DFT results

formula & system & method & remark & result \\
\hline
clean (110) surface of tungsten & reaction C8H20NSi* + H2 → SiMe2(nBu)(NMe2) + H* at a full inhibitor layer of butyl(dimethylamino)dimethylsilane (bound by SiMe2(nBu)(NMe2) → SiC8H20N* + ½ H2; 2.0 per nm²), 1.48 nm² of surface per supercell & r²SCAN+rVV10 & this method missed its lab check on layers' densities and losses & adsorbed-product state energy with respect to the isolated reactants -0.41 eV; reaction energy between isolated reactants and isolated products 0.45 eV; byproduct desorption energy, E$_{des}$ 0.87 eV \\
non-crystalline HfO$_2$ with 6.7 surface OH groups per square nanometer & reaction Hf(NMe2)4 → HfC8H24N4(H)* (in which the surface's O-H bond parts, with what it took from the surface in brackets; Hf(NMe2)4 = tetrakis(dimethylamido)hafnium) at a full inhibitor layer of 1-hexyne (bound by BuCCH + OH* → C6H9* + H2O; 5.0 per nm²), less one molecule per cell,, cell footprint 1.19 nm², gas pressure set to 10 Pa & transition-state theory on rev-vdW-DF2//r²SCAN+rVV10 & not checked against measurements; from a constrained structure, not a true saddle; one patch of a glass that a learned potential made; the product can fall back, so it assumes a further step that takes 1 s; the top may be a constrained point on the way into the layer; with estimated vibrations & log10 of the net rate per site in s⁻¹ at 150 °C, for this reaction in the absence of competing ones -16.0; log10 of the net rate per site in s⁻¹ at 250 °C, for this reaction in the absence of competing ones -17.0; log10 of the net rate per site in s⁻¹ at 350 °C, for this reaction in the absence of competing ones -17.6 \\
clean TiN (100) facet & MoCl5 adsorbed on a full inhibitor layer of isopropanol (bound by iPrOH → C3H7O* + ½ H2; 5.0 per nm²), cell footprint 1.78 nm², gas pressure set to 10 Pa & transition-state theory on rev-vdW-DF2//r²SCAN+rVV10 & not checked against measurements; each molecule is taken to wait as the bound ion; the adsorbed precursor is ionized, so this holds only at about one per cell; with estimated vibrations & log10 θ$_{mol}$,eq (fractional, non-reactive) at 400 °C -1.3 \\
clean (111) surface of copper & (2,4-dimethylpentadienyl)(ethylcyclopentadienyl)ruthenium adsorbed on a full inhibitor layer of 3-hexyne (bound by hexyne → C6H9* + ½ H2; 2.7 per nm²), less one molecule per cell,, cell footprint 1.48 nm², gas pressure set to 10 Pa & transition-state theory on r²SCAN+rVV10 & not checked against measurements; with estimated vibrations & log10 θ$_{mol}$,eq (fractional, non-reactive) at 250 °C -6.7 \\
clean (0001) surface of ruthenium & reaction Ru(EtCp)2 → C14H17Ru* + H* (by C-H scission; Ru(EtCp)2 = bis(ethylcyclopentadienyl)ruthenium) at a full inhibitor layer of (dimethylamino)dimethyl(3,3,3-trifluoropropyl)silane (bound by SiMe2(C2H4CF3)(NMe2) → SiC7H15NF3* + ½ H2; 1.9 per nm²), cell footprint 1.57 nm², gas pressure set to 10 Pa & transition-state theory on optB88-vdW//r²SCAN+rVV10 & not checked against measurements; an unconfirmed saddle; assumes that the H is carried off; may include the layer's own decomposition; other bonds change too; the inhibitors move aside, over an unknown barrier; the true top may be higher; with estimated vibrations & log10 of the net rate per site in s⁻¹ at 250 °C, for this reaction in the absence of competing ones 4.1; log10 of the net rate per site in s⁻¹ at 350 °C, for this reaction in the absence of competing ones 4.1 \\
non-crystalline SiO$_2$ with 4.1 surface OH groups per square nanometer & reaction Ru(tmm)(CO)3 → Ru(tmm)(CO)2* + CO (Ru(tmm)(CO)3 = tricarbonyl(trimethylenemethane)ruthenium) at a full inhibitor layer of 1,3-diisopropylimidazol-2-ylidene (bound by IiPr + H* → C9H17N2*; 0.7 per nm²), 1.45 nm² of surface per supercell & r²SCAN+rVV10 & not checked against measurements; one patch of a glass that a learned potential made; the slab has a lower form & adsorbed-product state energy with respect to the isolated reactants 0.19 eV; reaction energy between isolated reactants and isolated products 0.50 eV \\